Calculated properties

Formula & Space group & Theory & Remark & Result \\
\hline
NaGaO2 & Pna21 & TASK & - & computed TASK band gap indirectness (E_dir − Eg) 0.00 eV \\
BPSi2(111) surface & I-42d, No. 122 & r2SCAN+rVV10 & may be polar & surface energy γ 2.0 J/m2 \\
GaGeI & Cmcm, No. 63 & r2SCAN+rVV10 & - & G 17 GPa; Young's modulus of elasticity 42 GPa \\
AgGaMg2S4 & Pmn21, No. 31 & HSE06 & - & computed band gap 3.4 eV \\
CaSeO4 & I41/a & r2SCAN+rVV10 & - & G 47 GPa; Young's modulus of elasticity 120 GPa \\
N6NbSc5 & C2/m, No. 12 & r2SCAN & - & volume per atom 11 Å^3/atom \\
B2O6SrTi(01-12) surface & R-3, No. 148 & r2SCAN & - & surface energy γ 0.8 J/m2 \\
alpha-Na2O3Pt & - & HSE06 & - & computed direct band gap 3.32 eV \\